Computed values

Compound  Space group  System  Functional  Remark  Result
Cu2O(100) with 5.6 bridging OH per nm² (a model of copper's native oxide), carrying the product of O-H* + MoCl5 → O-MoCl4* + HCl  -  reaction MoCl4* + H2 → MoHCl3* + HCl, 1.43 nm² cell, gas at 10 Pa  transition-state theory on optB88-vdW//r2SCAN+rVV10  not checked against measurements  kB T² d ln k_des/dT for the gaseous product at 250 °C 0.25 eV; base-10 logarithm of the product desorption rate constant in s⁻¹ at 250 °C 12.4
β-Ga2O3  C2/m  N on O's site, on the 4i site with 3 Ga neighbours at a mean 1.87 Å  r2SCAN with HSE06 band edges  such peaks were too low in GaN; this method missed its lab check on levels  vertical emission energy for radiative hole capture by the -1 state 2.03 eV